double perovskite barium neodymium niobate; r2SCAN meta-GGA; electrons per atom (filled shells, O 2p): 5.0; band centre from the valence band top (filled shells, O 2p): -1.47 eV
potassium tetrafluoroferrate(III) (KFeF$_4$) in Pnma; r2SCAN+U; electrons per atom (filled shells, K 3p): 6.0; band centre from the valence band top (filled shells, K 3p): -9.73 eV; electrons per atom (filled shells, Fe 3d): 5.5; band centre from the valence band top (filled shells, Fe 3d): -5.14 eV; electrons per atom (filled shells, F 2p): 5.7; band centre from the valence band top (filled shells, F 2p): -2.15 eV
LaFe4Si4 in I4/m; r2SCAN meta-GGA; electrons per atom (filled shells, La 5d): 2.3; band centre from the Fermi level (filled shells, La 5d): -2.93 eV; electrons per atom (filled shells, La 4f): 0.2; band centre from the Fermi level (filled shells, La 4f): -1.69 eV; electrons per atom (filled shells, Fe 3d): 6.9; band centre from the Fermi level (filled shells, Fe 3d): -2.70 eV
C$_{10}$H$_8$N$_8$Pt in C2/c; r2SCAN+rVV10; electrons per atom (filled shells, Pt 5d): 8.4; band centre from the valence band top (filled shells, Pt 5d): -2.05 eV; electrons per atom (filled shells, C 2p): 2.6; band centre from the valence band top (filled shells, C 2p): -5.50 eV; electrons per atom (filled shells, N 2p): 3.2; band centre from the valence band top (filled shells, N 2p): -5.11 eV
ordered MgSn$_{0.5}$Si$_{0.5}$N$_2$ in I$\bar{4}$2m; r2SCAN meta-GGA; electrons per atom (filled shells, Sn 5s): 1.0; band centre from the valence band top (filled shells, Sn 5s): -8.25 eV; electrons per atom (filled shells, Sn 5p): 1.3; band centre from the valence band top (filled shells, Sn 5p): -3.68 eV; electrons per atom (filled shells, Si 3p): 1.1; band centre from the valence band top (filled shells, Si 3p): -4.11 eV
K$_2$CeNb$_5$O$_{15}$ in P4/mbm; r2SCAN+U; electrons per atom (filled shells, K 3p): 6.0; band centre from the valence band top (filled shells, K 3p): -13.42 eV; electrons per atom (filled shells, Ce 5d): 1.1; band centre from the valence band top (filled shells, Ce 5d): -4.62 eV; electrons per atom (filled shells, Ce 4f): 1.2; band centre from the valence band top (filled shells, Ce 4f): -0.32 eV
CaAuAl in Pnma; r2SCAN meta-GGA; electrons per atom (filled shells, Au 5d): 9.7; band centre from the Fermi level (filled shells, Au 5d): -5.30 eV; electrons per atom (filled shells, Al 3p): 2.8; band centre from the Fermi level (filled shells, Al 3p): -2.65 eV
CoRhP in P4/nmm; r2SCAN meta-GGA; electrons per atom (filled shells, Co 3d): 7.9; band centre from the Fermi level (filled shells, Co 3d): -2.19 eV; electrons per atom (filled shells, Rh 4d): 8.2; band centre from the Fermi level (filled shells, Rh 4d): -2.77 eV; electrons per atom (filled shells, P 3p): 3.5; band centre from the Fermi level (filled shells, P 3p): -5.73 eV
TaNb2Mn9 in R-3m; r2SCAN meta-GGA; electrons per atom (filled shells, Ta 5d): 4.1; band centre from the Fermi level (filled shells, Ta 5d): -2.09 eV; electrons per atom (filled shells, Nb 4d): 4.4; band centre from the Fermi level (filled shells, Nb 4d): -2.12 eV; electrons per atom (filled shells, Mn 3d): 5.7; band centre from the Fermi level (filled shells, Mn 3d): -2.92 eV
SrNi$_4$As$_2$ in Cmmm; r2SCAN meta-GGA; electrons per atom (filled shells, Ni 3d): 8.9; band centre from the Fermi level (filled shells, Ni 3d): -1.82 eV; electrons per atom (filled shells, As 4s): 1.7; band centre from the Fermi level (filled shells, As 4s): -11.87 eV; electrons per atom (filled shells, As 4p): 4.1; band centre from the Fermi level (filled shells, As 4p): -4.11 eV
C8H7BrO in Cc; r2SCAN+rVV10; electrons per atom (filled shells, Br 4p): 5.0; band centre from the valence band top (filled shells, Br 4p): -1.89 eV
Pd$_6$GeAs$_2$ in P$\bar{6}$2m; r2SCAN meta-GGA; electrons per atom (filled shells, Pd 4d): 9.2; band centre from the Fermi level (filled shells, Pd 4d): -3.51 eV; electrons per atom (filled shells, Ge 4s): 1.4; band centre from the Fermi level (filled shells, Ge 4s): -10.04 eV; electrons per atom (filled shells, Ge 4p): 2.8; band centre from the Fermi level (filled shells, Ge 4p): -4.79 eV
Tl2Ge2Se5 in C2/c; r2SCAN+rVV10; electrons per atom (filled shells, Se 4p): 4.4; band centre from the valence band top (filled shells, Se 4p): -2.28 eV
(C$_6$H$_4$S$_4$)(C$_6$O$_2$I$_4$) in P$\bar{1}$; r2SCAN+rVV10; electrons per atom (filled shells, C 2p): 2.5; band centre from the valence band top (filled shells, C 2p): -6.16 eV; electrons per atom (filled shells, H 1s): 0.6; band centre from the valence band top (filled shells, H 1s): -8.02 eV; electrons per atom (filled shells, O 2p): 4.6; band centre from the valence band top (filled shells, O 2p): -4.30 eV
Y$_5$Ir$_{19}$P$_{12}$ in P$\bar{6}$2m; r2SCAN meta-GGA; electrons per atom (filled shells, Y 4d): 2.3; band centre from the Fermi level (filled shells, Y 4d): -3.77 eV; electrons per atom (filled shells, Ir 5d): 7.9; band centre from the Fermi level (filled shells, Ir 5d): -4.09 eV; electrons per atom (filled shells, P 3p): 3.5; band centre from the Fermi level (filled shells, P 3p): -6.44 eV
LaPtGe$_3$ in P2/m; r2SCAN meta-GGA; electrons per atom (filled shells, Ge 4s): 1.4; band centre from the Fermi level (filled shells, Ge 4s): -8.82 eV; electrons per atom (filled shells, Ge 4p): 2.7; band centre from the Fermi level (filled shells, Ge 4p): -3.41 eV
Er$_4$Rh$_7$Sb$_6$ in Im$\bar{3}$m; r2SCAN meta-GGA; electrons per atom (filled shells, Er 5d): 2.2; band centre from the Fermi level (filled shells, Er 5d): -3.34 eV; electrons per atom (filled shells, Rh 4d): 8.4; band centre from the Fermi level (filled shells, Rh 4d): -2.90 eV; electrons per atom (filled shells, Sb 5s): 1.5; band centre from the Fermi level (filled shells, Sb 5s): -10.64 eV
MgNbCoIr in F-43m; r2SCAN meta-GGA; electrons per atom (filled shells, Nb 4d): 4.4; band centre from the Fermi level (filled shells, Nb 4d): -3.10 eV; electrons per atom (filled shells, Co 3d): 7.8; band centre from the Fermi level (filled shells, Co 3d): -2.31 eV; electrons per atom (filled shells, Ir 5d): 8.1; band centre from the Fermi level (filled shells, Ir 5d): -3.44 eV
Y$_3$RhSn$_3$Ge$_2$ in P$\bar{6}$2m; r2SCAN meta-GGA; electrons per atom (filled shells, Sn 5p): 2.6; band centre from the Fermi level (filled shells, Sn 5p): -3.67 eV; electrons per atom (filled shells, Ge 4s): 1.4; band centre from the Fermi level (filled shells, Ge 4s): -8.79 eV; electrons per atom (filled shells, Ge 4p): 3.0; band centre from the Fermi level (filled shells, Ge 4p): -3.10 eV
Ni$_2$RuRh$_3$ in Fddd; r2SCAN meta-GGA; electrons per atom (filled shells, Ni 3d): 8.7; band centre from the Fermi level (filled shells, Ni 3d): -2.07 eV; electrons per atom (filled shells, Ru 4d): 7.2; band centre from the Fermi level (filled shells, Ru 4d): -3.16 eV; electrons per atom (filled shells, Rh 4d): 8.2; band centre from the Fermi level (filled shells, Rh 4d): -3.26 eV
Ba$_4$AgAl in P4/mmm; r2SCAN+rVV10; electrons per atom (filled shells, Ba 5p): 6.0; band centre from the Fermi level (filled shells, Ba 5p): -14.34 eV; electrons per atom (filled shells, Ag 4d): 9.9; band centre from the Fermi level (filled shells, Ag 4d): -4.78 eV; electrons per atom (filled shells, Al 3p): 2.9; band centre from the Fermi level (filled shells, Al 3p): -1.00 eV
rhombohedral Br2FU in R3m; r2SCAN+rVV10; electrons per atom (filled shells, F 2p): 5.4; band centre from the valence band top (filled shells, F 2p): -7.59 eV
Y$_2$ZrRu$_3$ in Cmmm; r2SCAN meta-GGA; electrons per atom (filled shells, Y 4d): 2.1; band centre from the Fermi level (filled shells, Y 4d): -1.94 eV; electrons per atom (filled shells, Zr 4d): 2.8; band centre from the Fermi level (filled shells, Zr 4d): -2.24 eV; electrons per atom (filled shells, Ru 4d): 7.5; band centre from the Fermi level (filled shells, Ru 4d): -1.72 eV
europium(III) fluoride (EuF$_3$) in Pnma; r2SCAN meta-GGA; electrons per atom (filled shells, Eu 5d): 0.9; band centre from the valence band top (filled shells, Eu 5d): -3.37 eV; electrons per atom (filled shells, Eu 4f): 6.1; band centre from the valence band top (filled shells, Eu 4f): -0.68 eV; electrons per atom (filled shells, F 2p): 5.5; band centre from the valence band top (filled shells, F 2p): -2.49 eV
LiGd(CN$_2$)$_2$ in P2$_1$/m; r2SCAN meta-GGA; electrons per atom (filled shells, Gd 5d): 1.3; band centre from the valence band top (filled shells, Gd 5d): -3.86 eV; electrons per atom (filled shells, Gd 4f): 7.1; band centre from the valence band top (filled shells, Gd 4f): -3.58 eV; electrons per atom (filled shells, C 2p): 1.9; band centre from the valence band top (filled shells, C 2p): -4.83 eV
Mg$_5$In$_4$Sn in P4/mmm; r2SCAN meta-GGA; electrons per atom (filled shells, Sn 5p): 3.3; band centre from the Fermi level (filled shells, Sn 5p): -3.25 eV
K$_2$BaGeSe$_4$ in I$\bar{4}$2m; r2SCAN+rVV10; electrons per atom (filled shells, K 3p): 6.0; band centre from the valence band top (filled shells, K 3p): -13.20 eV; electrons per atom (filled shells, Ba 5p): 6.0; band centre from the valence band top (filled shells, Ba 5p): -12.51 eV; electrons per atom (filled shells, Ge 4s): 1.3; band centre from the valence band top (filled shells, Ge 4s): -8.76 eV
stage-2 lithiated graphite (LiC$_{12}$); r2SCAN+rVV10; electrons per atom (filled shells, C 2p): 2.9; band centre from the Fermi level (filled shells, C 2p): -7.90 eV
Li4Mn3Ti3Sn2O16 in Cm; r2SCAN+U; electrons per atom (filled shells, Sn 5p): 0.9; band centre from the valence band top (filled shells, Sn 5p): -5.85 eV; electrons per atom (filled shells, O 2p): 5.1; band centre from the valence band top (filled shells, O 2p): -4.40 eV
LaAu5In in P4/nmm; r2SCAN meta-GGA; electrons per atom (filled shells, In 5s): 1.3; band centre from the Fermi level (filled shells, In 5s): -6.31 eV; electrons per atom (filled shells, In 5p): 2.4; band centre from the Fermi level (filled shells, In 5p): -4.01 eV
Tl$_2$B$_4$O$_5$(OH)$_4$·H$_2$O in P$\bar{1}$; r2SCAN meta-GGA; electrons per atom (filled shells, Tl 6s): 1.9; band centre from the valence band top (filled shells, Tl 6s): -2.22 eV; electrons per atom (filled shells, Tl 6p): 0.5; band centre from the valence band top (filled shells, Tl 6p): -2.55 eV; electrons per atom (filled shells, H 1s): 0.4; band centre from the valence band top (filled shells, H 1s): -6.50 eV
RbBeInCl$_4$ in P2$_1$/m; r2SCAN+rVV10; electrons per atom (filled shells, Rb 4p): 6.0; band centre from the valence band top (filled shells, Rb 4p): -9.44 eV; electrons per atom (filled shells, In 5s): 1.9; band centre from the valence band top (filled shells, In 5s): -1.61 eV; electrons per atom (filled shells, In 5p): 0.7; electrons per atom (filled shells, Cl 3p): 5.5